First-principles data

LAK run on InN6Sc4Y in #47 finished: conduction-band effective mass = 0.36 m₀
PBEsol run on Y2PtO2 in I4/mmm finished: lowest optical phonon frequency at Γ (imaginary shown as negative) = 46.85 cm^-1
PBEsol run on B3KS5 in #1 finished: heat of formation = -0.65 eV atom⁻¹
HSE06 run on AlAsIn4N2Sb2 in #8 finished: calculated electronic band gap = 0.00 eV
HSE06 run on KLiPdCl6 in P312, -2.4% biaxial strain in the (11-20) plane, other dimensions held finished: calculated electronic band gap = 2.67 eV
HISS run on AlAs3In4Sb2 in #44 finished: volume per atom = 29.2 Å^3/atom
WC run on Al2N2RuTi3 in #156 (remark: doubtful: it includes the strain energy of another functional's geometry) finished: heat of formation = -1.03 eV atom⁻¹
PBEsol run on Cd5O6Zn in #157 finished: heat of formation = -1.09 eV atom⁻¹